bare Co(0001), surface Co atom (bonded to 9 Co, and to S of the adsorbate; 0.1 Å above the adsorbate-free surface's top heavy atom; one of 2 alike) beside intact adsorbed PhSH, coverage 1.19 per nm² by r2SCAN ΔSCF on r2SCAN+rVV10 geometries (remark: its lab check passed, but had no case like this; at best metastable, as a reacted form is lower; about the mean of a spin-split line) -> Co 2p3/2 BE shift from the substrate signal -0.08 eV, initial-state Co 2p3/2 chemical shift referenced to the substrate signal -0.18 eV, final-state (screening) contribution to the Co 2p3/2 binding energy shift from the substrate line 0.10 eV